First-principles data

## SrSn$_2$As$_2$ (11$\bar{2}$0) [R$\bar{3}$m, rhombohedral], 4.2 Å film
PET-MAD-S 1.6 (machine-learned potential) results
surface energy: 0.51 J/m2

## CaIr$_2$O$_6$ (10$\bar{1}$1) [P$\bar{3}$1m, trigonal], 9.9 Å film
r2SCAN meta-GGA results
remark: doubtful
surface energy: 0.90 J/m2

## CaBiO$_3$ (010) [P2$_1$/c, monoclinic], 9.0 Å film
r2SCAN+D3(BJ) results
surface energy: 0.95 J/m2

## TiPdGe (11$\bar{2}$0) [P6$_3$mc, hexagonal], 6.3 Å film
GGA-PBEsol results
surface energy: 1.95 J/m2

## PbHfO$_3$ (lead hafnate) [R$\bar{3}$, rhombohedral], (10$\bar{1}$1) surface, 13.9 Å film
GGA-PBEsol results
surface energy: 0.92 J/m2

## LaIrSbO$_6$ (11$\bar{2}$0) [P312, trigonal], 5.3 Å film
HSE06 hybrid DFT results
remark: doubtful: it includes the strain energy of another functional's geometry
surface energy: 1.20 J/m2

## AgTaO$_3$ (silver tantalate) [P4/mbm, tetragonal], (101) surface, 6.4 Å film
PET-OMAD-S (machine-learned potential) results
surface energy: 0.65 J/m2

## CuSn$_2$As$_3$ (010) [Cc, monoclinic], 12.4 Å film
MACE-MPA-0 (machine-learned potential) results
surface energy: 0.42 J/m2

## BaMg2Ag4Zn [R-3m], (11-20) surface, 9.2 Å film
r2SCAN meta-GGA results
surface energy: 0.70 J/m2

## Ni$_2$H (10$\bar{1}$0) [P$\bar{3}$m1, trigonal], 10.9 Å film
r2SCAN+rVV10 results
remark: doubtful: it includes the strain energy of another functional's geometry
surface energy: 2.53 J/m2

## Ti$_6$Ni$_7$ (10$\bar{1}$1) [R$\bar{3}$m, rhombohedral], 8.1 Å film
PET-OMat-S (machine-learned potential) results
surface energy: 2.25 J/m2

## Ni$_3$Si$_4$ (010) [C2/m, monoclinic], 3.6 Å film
GGA-PBEsol results
surface energy: 1.72 J/m2

## ZrPtCuAl (110) [F$\bar{4}$3m, cubic], 4.5 Å film
GGA-PBEsol results
surface energy: 1.76 J/m2

## Sc2BiTe [R-3m], (11-20) surface, 6.2 Å film
DFT-LDA results
surface energy: 1.03 J/m2

## AuInSb (110) [F$\bar{4}$3m, cubic], 9.4 Å film
r2SCAN+SOC results
remark: doubtful: it includes the strain energy of another functional's geometry
surface energy: 0.40 J/m2

## Rh$_3$Pt (0001) [P6$_3$/mmc, hexagonal], 8.8 Å film
HSE06 hybrid DFT results
remark: doubtful: it includes the strain energy of another functional's geometry
surface energy: 1.91 J/m2

## ordered AlP$_{0.5}$Sb$_{0.5}$ (110) [Pmc2$_1$, orthorhombic], 10.6 Å film
LAK results
remark: doubtful: it includes the strain energy of another functional's geometry
surface energy: 0.66 J/m2

## Ca$_5$Pd$_4$Ag (101) [P4/mmm, tetragonal], 3.4 Å film
r2SCAN meta-GGA results
surface energy: 0.98 J/m2

## Cs$_3$BP$_2$ (110) [C2/c, monoclinic], 6.6 Å film
DFT-LDA results
remark: doubtful: it includes the strain energy of another functional's geometry
surface energy: 0.27 J/m2

## BaTeI (010) [Immm, orthorhombic], 16.2 Å film
r2SCAN meta-GGA results
surface energy: 0.13 J/m2

## LaPt$_3$Al$_2$ (110) [Cmcm, orthorhombic], 6.3 Å film
GGA-PBEsol results
surface energy: 1.63 J/m2

## NbPd$_2$Al$_3$ (101) [P4/mmm, tetragonal], 14.1 Å film
GGA-PBEsol results
surface energy: 1.96 J/m2

## Mn$_3$N (11$\bar{2}$0) [P$\bar{6}$m2, hexagonal], 5.1 Å film
PET-OMat-S (machine-learned potential) results
surface energy: 2.78 J/m2

## SrAg$_2$Te$_2$ (110) [C2/c, monoclinic], 9.7 Å film
HSE06 hybrid DFT results
surface energy: 0.28 J/m2